{"compound": "ordered Hf₀.₅Ti₀.₅O₂", "space_group": "C2/m", "method": "DFT-PBE", "remark": "without LO-TO splitting", "ω_max(Γ) [1/cm]": 760}
{"compound": "Zr₂PbBaO₆", "space_group": "Pmm2", "system": "(001) plane strained biaxially by +3%", "method": "SevenNet-0 (machine-learned potential)", "volume [A^3/atom]": 15.9}
{"compound": "ordered SnS₀.₅Se₁.₅", "space_group": "P3̄m1", "system": "P3̄m1-type order, 12% pairs of dissimilar atoms", "method": "PET-OMat-S (machine-learned potential)", "remark": "doubtful: it includes the strain energy of another functional's geometry", "energy relative to the ordered P3m1 structure [meV per atom]": -0.793}
{"compound": "Al₃Cu", "space_group": "C2/m", "method": "DFT-PBEsol", "volume [A^3/atom]": 14.7}
{"compound": "VTiNb₂O₈", "space_group": "Pmmm", "system": "(001) plane strained biaxially by -1.5%", "method": "DFT-PBEsol", "density of states within about 0.4 eV of the Fermi energy [states/eV per atom]": 0.484, "spin polarization P close to the Fermi level [%]": 43.08, "highest spin magnetic moment among all atomic sites [μB]": 1.273, "strain energy E_s [meV per atom]": 8.971, "average in-plane normal stress (+ tensile, − compressive) [GPa]": -8.691}
{"compound": "VSnS4", "system": "sheet, on the lattice of VSnSe4", "method": "DFT-PBEsol", "average nearest-neighbor distance [Å]": 2.428, "separation of the outermost nuclei along the surface normal [Å]": 2.737, "mean bond length between the S site and its 3 nearest neighbours [Å]": 2.501}
{"compound": "HgCd₃S₃Se", "space_group": "P3m1", "method": "PET-OMat-S (machine-learned potential)", "elastic stiffness coefficient c44 [GPa]": 14.93, "VRH Poisson's ratio": 0.351, "aggregate compressional wave velocity V_P [km/s]": 3.651, "isotropic aggregate V_S [km/s]": 1.748, "Debye temperature Θ_D from the average sound velocity [K]": 194.4}
{"compound": "TlH₂F", "space_group": "P4/mmm", "method": "SCAN", "density of states within about 0.2 eV of the Fermi energy [states/eV per atom]": 0.092}